compound	symmetry	case	functional	result
Pd3Ni3GeSi2	P-62m	-	OFR2	volume per atom 12.7 Å³ per atom
Ti6C3N2	C2/m	(110) surface, 8.7 Å film	SG4	DOS within ~0.2 eV of EF 0.536 states/eV per atom
Rh8Sn	I4/mmm	-	DFT-r2SCAN	formation energy -0.07 eV per atom
trigonal Sr₃Ga₃Ge₂TaO₁₄	P321	Al atom occupying a Ge lattice site, 1-in-4 replacement	DFT-HSE06	theoretical maximum gap around the Fermi energy 4.528 eV; theoretical electronic gap between occupied and empty levels 0.841 eV; total spin moment per cell 1 μB; highest spin moment of any atom 0.646 μB
trigonal Cs₃Cl₂Br	P3̄m1	S atom occupying a Br lattice site, 1-in-4 replacement	DFT-PBEsol	total spin moment per cell 1 μB; highest spin moment of any atom 0.873 μB
monoclinic Y₄GaTeSe₂	P2/m	Al atom occupying a Ga lattice site, 1-in-4 replacement	r2SCAN+rVV10	energy of substitution 1.02 eV
tetragonal ZrTi₃Au₄	P4mm	Hf atom occupying a Zr lattice site, 1-in-4 replacement	DFT-PBEsol	DOS within ~0.4 eV of EF 0.594 states/eV per atom
CaMnF6	Fm-3m	-	LAK	theoretical maximum gap around the Fermi energy 3.500 eV; theoretical electronic gap between occupied and empty levels 3.500 eV